Calculated properties

| compound | space group | method | result |
|---|---|---|---|
| CoInSn | Fddd | r2SCAN meta-GGA | In quadrupolar coupling constant C<sub>Q</sub> (absolute value) 314 MHz; highest pure quadrupole resonance frequency of indium 47.8 MHz; Sn-site V<sub>zz</sub> -13.0 ×10²¹ V/m²; quadrupole asymmetry parameter for tin 0.03 |
| CeOBr | P4/nmm | r²SCAN+rVV10 | Br quadrupolar coupling constant C<sub>Q</sub> (absolute value) 17.3 MHz; highest pure quadrupole resonance frequency of bromine 9.06 MHz |
| K1 O5 Os1 Sr2 | No. 71 | r2SCAN meta-GGA | Sr quadrupolar coupling constant C<sub>Q</sub> (absolute value) 34.2 MHz; highest pure quadrupole resonance frequency of strontium 5.58 MHz |
| Al2 Au3 Sr1 | No. 62 | r2SCAN meta-GGA | Al quadrupolar coupling constant C<sub>Q</sub> (absolute value) 3.91 MHz; highest pure quadrupole resonance frequency of aluminum 1.07 MHz |